DFT (r2SCAN) run on Ga2TeSe, 2D form (remark: doubtful: it includes the strain energy of another functional's geometry) finished: alloy formation energy referenced to the corresponding GaTe and GaSe sheets = 14.01 meV per atom